Computed values

clean Cu(111) surface, reaction Hf(OtBu)4 → C16H35HfO4* + H* (by C-H scission; Hf(OtBu)4 = tetrakis(tert-butoxo)hafnium) at a full inhibitor layer of acetic acid (bound by AcOH → C2H3O2* + ½ H2; 6.7 per nm²), less one molecule per cell,, 1.48 nm² periodic slab, gas held at 10 Pa by transition-state theory on r²SCAN+rVV10 (remark: not checked against measurements; assumes that the H is carried off; the inhibitors move aside, over an unknown barrier; with estimated vibrations) -> log10 of the site-normalised net rate (s⁻¹) at 150 °C, parallel reactions not considered -17.1, log10 of the site-normalised net rate (s⁻¹) at 250 °C, parallel reactions not considered -14.9, log10 of the site-normalised net rate (s⁻¹) at 350 °C, parallel reactions not considered -13.4
amorphous SiO2 with 4.1 OH per nm², reaction O-H* + Hf(OiPr)4 → O-Hf(OiPr)3* + iPrOH (Hf(OiPr)4 = tetraisopropoxohafnium) at a full inhibitor layer of (dimethylamino)trimethylsilane (bound by SiMe3(NMe2) + H* → SiC3H9* + C2H7N; 2.8 per nm²), less one molecule per cell,, 1.45 nm² cell, gas at 10 Pa by transition-state theory on rev-vdW-DF2//r²SCAN+rVV10 (remark: not checked against measurements; crowded by its periodic images; from a constrained structure, not a true saddle; one patch of a glass that a learned potential made; the slab has a lower form; with estimated vibrations) -> log10 of the site-normalised net rate (s⁻¹) at 150 °C, parallel reactions not considered 0.7, log10 of the site-normalised net rate (s⁻¹) at 250 °C, parallel reactions not considered -0.5, log10 of the site-normalised net rate (s⁻¹) at 350 °C, parallel reactions not considered -1.2